Calculations on a Ga atom (bonded to 5 O; 2.68 Å from the defect) at interstitial H (charge -1; as a hydroxyl; nearest metals Ga at 2.2 Å, Ga at 2.3 Å, Ga at 2.3 Å, Ga at 2.6 Å and Ga at 2.7 Å) in amorphous In-Ga mixed oxide with a molar In-to-Ga ratio of 1:5 with LAK on r2SCAN geometries (remark: such values missed their lab check; a learned potential made the glass; metals trap two of the electrons, and in HSE06 such forms are almost never as stable as charge +1; includes a lasting rearrangement of the glass) yield a ⁷¹Ga quadrupolar coupling constant C_Q of -20.8 MHz.